r2SCAN run on HfNbBi2 [Amm2, no. 38] finished: ħω_p (r²SCAN) = 2.17 eV, r2SCAN resistivity of a square wire of width 8 nm at 300 K = 125.7 μΩ·cm, r2SCAN electron-phonon resistivity at 77 K in the Ziman approximation = 18.06 μΩ·cm, Drude momentum relaxation time at T = 300 K calculated with r²SCAN = 11.0 fs, temperature coefficient of the phonon-limited resistivity at 300 K in r2SCAN = 0.349 % per K, ratio of the resistivity along the least conductive direction to that along the most conductive = 1.29